DFT results

Task: estimate the r2SCAN meta-GGA result for rhombohedral Cs1 Rh3 S2 Sn1 (No. 166).
Answer: energy of formation -0.51 eV/atom